Computed values

Calculations on Ga₇N₃Sb₂As₂ (P1) with LDA (remark: doubtful: it includes the strain energy of another functional's geometry) yield a mixing enthalpy with respect to R3 Ga₇N₃As₄ and R3 Ga₇N₃Sb₄ of 16.98 meV atom⁻¹.
With LDA, we obtain for Ga₇N₃SbAs₃ (R3) (remark: doubtful: it includes the strain energy of another functional's geometry) a mixing enthalpy with respect to R3 Ga₇N₃As₄ and R3 Ga₇N₃Sb₄ of 14.31 meV atom⁻¹.